With HSE06 hybrid DFT, we obtain for the polar Pca2₁ phase of Hf0.5Zr0.5O2 with 3.12 cat.% Gd and F on 1.56% of anion sites (stress-free, one quasi-random Zr16Hf15GdO63F cell) (remark: not checked against measurements) a lattice constant a of 5.268 angstrom, a b lattice parameter of 5.059 angstrom and a c-axis length of 5.089 angstrom.

With DFT-LDA, we obtain for rutile TiO2 with 2 Al for Ti and 2 interstitial Li in 8 formula units (lowest arrangement found, stress-free, space group C2, the ideal rutile cell's axes a ≤ b) (remark: not checked against measurements) an a of 4.543 angstrom, a b-axis lattice constant of 4.680 angstrom, a cell length c of 2.867 angstrom, a V_cell/Z of 30.48 Å^3 and a maximum lattice angle deviation from 90° of 0.3 °.

Calculations on layered hexagonal (held flat) GaN with Y on 8.33% of the cation sites (clamped to the wurtzite phase's (0001) plane at 0% biaxial strain, one quasi-random Ga44Y4N48 cell) with r2SCAN meta-GGA (remark: not checked against measurements) yield a lattice constant a of 3.239 angstrom and a c-axis length of 5.193 angstrom.

Calculations on wurtzite Al0.75Sc0.25N doped with 16.7% La on the cation sites ((0001) film at -3% biaxial strain, one quasi-random Al28Sc12La8N48 cell) with DFT (PBEsol) (remark: not checked against measurements) yield a lattice constant a of 3.266 angstrom and a c-axis length of 5.349 angstrom.